Computed values

Within r²SCAN, Y2Ir3CuAl4 (P-4m2, tetragonal) is found to have an interband ε2 (0.5 eV) of 79, an interband ε2 (0.75 eV) of 48, an interband ε2 (1 eV) of 32, an interband ε2 (1.25 eV) of 24, an interband ε2 (1.5 eV) of 24 and an interband ε2 (2 eV) of 15.

Within r²SCAN, Zr2TiNi4As4 (Pm, monoclinic) is found to have a shear modulus of 73.1 GPa, a Young's modulus of 188 GPa, a Poisson ratio of 0.29, a density of 7.44 g/cm³, a hydrostatic bulk modulus of 145 GPa and a universal anisotropy index of 0.10.

Within r²SCAN+rVV10, Ba2SrIn2Bi4 (C2/m) is found to have a mean Bader basin volume (Ba) of 30.7 Å³, a mean Bader basin volume (Sr) of 20.7 Å³, a mean Bader basin volume (In) of 28.1 Å³ and a mean Bader basin volume (Bi) of 46.3 Å³.

MgZrRhGa (F-43m) was studied in r²SCAN, where its reflectance (450 nm) equals 42 %, its reflectance (550 nm) equals 46 %, its reflectance (633 nm) equals 48 % and its reflectance (650 nm) equals 49 %.

Ag3BeF5 (I4/mcm, tetragonal) was studied in r²SCAN, where its distance to the next valence band equals 0.00 eV.

Within r²SCAN, ordered Nb3W0.5Mo0.5 (Amm2, orthorhombic) is found to have a mean Bader charge (Nb) of 0.27 e, a mean Bader charge (W) of -0.98 e and a mean Bader charge (Mo) of -0.64 e.

TlLuSiS4 (P212121) was studied in r²SCAN, where its electrons per atom (filled shells, Si 3p) equals 2.2, its electrons per atom (filled shells, S 3p) equals 4.7 and its band centre from the valence band top (filled shells, S 3p) equals -1.96 eV.

Sc5Ni4Ag (P4/mmm, tetragonal) was studied in r²SCAN, where its absorption of a small sphere in water (400 to 700 nm) equals 21 μm²/μm³ and its absorption of a small sphere in water (700 to 1350 nm) equals 9.5 μm²/μm³.

CaYbAsCl (R3m) was studied in r²SCAN+rVV10, where its electrons per atom (filled shells, Yb 5d) equals 1.5, its electrons per atom (filled shells, Yb 4f) equals 13.8, its band centre from the Fermi level (filled shells, Yb 4f) equals -0.13 eV, its electrons per atom (filled shells, As 4s) equals 1.5, its band centre from the Fermi level (filled shells, As 4s) equals -10.73 eV and its electrons per atom (filled shells, As 4p) equals 4.4.

CaSc5Bi6 (C2/m, monoclinic) was studied in r²SCAN+rVV10, where its electrons per atom (filled shells, Sc 3d) equals 1.7, its band centre from the Fermi level (filled shells, Sc 3d) equals -1.61 eV, its electrons per atom (filled shells, Bi 6s) equals 1.7, its band centre from the Fermi level (filled shells, Bi 6s) equals -10.49 eV, its electrons per atom (filled shells, Bi 6p) equals 4.1 and its band centre from the Fermi level (filled shells, Bi 6p) equals -1.95 eV.

Zn7Al (Fm-3m, cubic) was studied in r²SCAN, where its volume equals 14.6 Å³/atom.

Cs2LiGaBi2 (Ibam) was studied in HSE06, where its calculated band gap equals 0.79 eV.

RuRh2Ga3 (P-3m1) was studied in r²SCAN, where its colour CIELAB (L*) equals 74, its colour CIELAB (a*) equals 0.00, its colour CIELAB (b*) equals 0.00 and its colour CIELAB (C*) equals 0.00.

HfMnB4 (P6/mmm, hexagonal) was studied in r²SCAN, where its interband ε2 (3 eV) equals 11 and its interband ε2 (5 eV) equals 10.

Within r²SCAN, CrFe14Co (Cmmm, orthorhombic) is found to have a site moments (Cr) of -2.71 μB and a site moments (Co) of 1.89 μB.

Within r²SCAN, SrPd4Ga6 (P-6m2, hexagonal) is found to have a resistivity times mean free path along worst axis of 22.6 ×10⁻¹⁶ Ω m².

RbK2AcF6 (C2/m, monoclinic) was studied in r²SCAN shifted to the HSE06 gap, where its onset of direct absorption at 1 per μm equals 7.87 eV, its calculated onset above band gap equals 0.48 eV, its onset of direct absorption at 10 per μm equals 8.79 eV, its direct absorption at 589 nm equals 0.00 per μm and its efficiency of an ideal solar cell 0.5 μm thick by direct absorption equals 0.0 %.

ZnInAlSe4 (I-4) was studied in r²SCAN, where its r2SCAN gap without the coupling equals 2.12 eV.

Ti6PdSn2 (P-62m) was studied in r²SCAN, where its field gradient Vzz (Pd) equals 16.2 ×10²¹ V/m², its field gradient's asymmetry (Pd) equals 0.03, its quadrupole coupling size (Pd) equals 259 MHz, its highest NQR line (Pd) equals 77.8 MHz, its field gradient Vzz (Sn) equals 17.1 ×10²¹ V/m² and its field gradient's asymmetry (Sn) equals 0.04.

K3Be2F8 (R-3m, rhombohedral) was studied in HSE06, where its calculated gap of one spin equals 10.16 eV.

C7H7N5O2S (P-1, triclinic) was studied in r²SCAN+rVV10, where its elastic constant (C45) equals 0.4 GPa, its elastic constant (C46) equals -0.1 GPa and its elastic constant (C56) equals -0.1 GPa.

Within r²SCAN, Fe2IrPt (I4/mmm) is found to have a magnetic moment of 0.00 μB/atom.

Within r²SCAN+rVV10, CsCuAuBr6 (P1, triclinic) is found to have an effective density of valence states at 300 K of 3.3e+20 per cm³, a distance to the next valence band of its spin of 0.10 eV and a distance to the valence top of the other spin of 0.07 eV.

Within r²SCAN, MgInGaO4 (Imma, orthorhombic) is found to have an electron mass (along a) of 0.27 m_e, an electron mass (along c) of 0.27 m_e and an electron mass (along b) of 0.28 m_e.